Task: estimate the HSE06 result for TlSc2O4F in No. 12.
Answer: calculated band gap 3.03 eV

Task: estimate the HSE06 result for monoclinic Cu2SiS3 (+1.8% shear deformation between [010] and [100]).
Answer: mean distance to the nearest neighbour 2.178 Å, shortest distance from S to its first shell of neighbours 2.089 Å and longest distance from S to its first shell of neighbours 2.394 Å

Task: estimate the PBEsol result for CuAu2SbSe4 in No. 121 (at 1 GPa) (remark: without LO-TO splitting).
Answer: highest zone-center phonon frequency 206 cm-1

Q: What does revTPSS give for ZnBa2H6 in No. 164?
A: The formation energy is -0.43 eV/atom.

Q: What does SOGGA give for In4P3Sb in No. 38 (biaxially strained by +1.5% in the (100) plane, cell otherwise fixed)?
A: The lowest optical phonon at the zone centre (negative if imaginary) is 36.57 cm⁻¹.

Q: What does r2SCAN give for Al4RhW3 in No. 65?
A: The density is 10.72 g/cm³, the mean distance to the nearest neighbour is 2.609 Å, the lattice constant a is 6.760 Å, the lattice constant b is 8.263 Å, the lattice constant c is 4.228 Å and the mean distance from the W site to its 8 nearest neighbours is 2.708 Å.

Q: What does PBEsol give for KCuH2 in I-42d?
A: The static dielectric constant is 10.1.

Q: What does PBEsol give for Mo4NbTi in No. 216?
A: The bulk modulus is 224 GPa.

Task: estimate the rVV10 result for SnZrHf2Se8 in No. 156.
Answer: volume 26.2 Å³/atom

Task: estimate the HSE06 result for InIr2Zr in No. 123 (remark: without LO-TO splitting).
Answer: highest zone-center phonon frequency 213 cm-1

Q: What does r2SCAN give for CrCu2S4 in No. 111?
A: The calculated band gap is 0.37 eV.

Task: estimate the PBEsol result for GaCuPdBa in No. 160.
Answer: density of states within about 0.2 eV of the Fermi level 0.636 states/eV per atom, mean Fermi velocity 5.000 10⁵ m/s, shear modulus (Hill average) 21.45 GPa, Young's modulus (Hill average) 57.22 GPa, elastic constant C11 117.0 GPa and elastic constant C12 53.36 GPa

Task: estimate the SevenNet-0 (machine-learned potential) result for Ta2CSb in No. 194.
Answer: volume 16.0 Å³/atom

Task: estimate the optB88-vdW result for HfZr2C2 in C2/m.
Answer: density of states within about 0.4 eV of the Fermi level 0.454 states/eV per atom

Task: estimate the PBEsol result for Ba2CaZn3O3S3 in R3 (-4.5% biaxial strain in the (0001) plane, other dimensions held).
Answer: energy relative to the unstrained cell 46.31 meV/atom and mean in-plane stress, positive in tension -9.414 GPa

Task: estimate the r2SCAN0 result for Sc2HgSe2Te2 in No. 5 (biaxially strained by +3% in the (001) plane, cell otherwise fixed).
Answer: calculated band gap 2.61 eV

Q: What does PBEsol give for Pt5AgY2P2 in No. 107?
A: The longitudinal speed of sound in a polycrystal is 4.528 km/s, the transverse speed of sound in a polycrystal is 2.277 km/s and the elastic Debye temperature is 294.4 K.

Task: estimate the LDA result for PtAl3Mo4 in No. 35.
Answer: density of states within about 0.2 eV of the Fermi level 0.680 states/eV per atom

Q: What does r2SCAN give for Al5PAsSb3 in No. 160?
A: The lowest optical phonon at the zone centre (negative if imaginary) is 43.38 cm⁻¹.

Q: What does MS2 give for YPt2Cu in P4/mmm?
A: The density of states within about 0.2 eV of the Fermi level is 0.163 states/eV per atom and the mean Fermi velocity is 6.540 10⁵ m/s.

Task: estimate the r2SCAN result for HgRbLiTe in No. 216.
Answer: formation energy -0.70 eV/atom

Q: What does PBEsol give for B2NP in No. 115?
A: The bulk modulus is 237 GPa.

Q: What does optB88-vdW give for GaAuO2 in No. 194?
A: The calculated band gap is 0.00 eV.

Task: estimate the WC result for LiHfPtAl in F-43m.
Answer: mean electron effective mass 1.60 m_e